Compound	System	Theory	Remark	NQCC C_Q for ¹⁷O [MHz]
amorphous InGaZnO4 of low density (5.53 g/cm³)	O atom (bonded to 2 In and 2 Zn; 2.92 Å from the defect) at interstitial H (charge -1; as H on metal; nearest metals Zn at 1.8 Å, In at 1.9 Å, Ga at 2.6 Å, Zn at 2.7 Å and Ga at 3.4 Å)	HSE06 on r2SCAN geometries	such values missed their lab check; a learned potential made the glass; usually not the lowest form at this charge	-3.20